DFT results

At the PBEsol level, Co3Ga (Pm-3m, no. 221) (-1% biaxial strain in the (001) plane) shows a magnetization M of 1.0 Bohr magnetons per atom.

According to BEEF-vdW, HfPdCo (I4mm, no. 107) has a magnetization M of 0.3 Bohr magnetons per atom.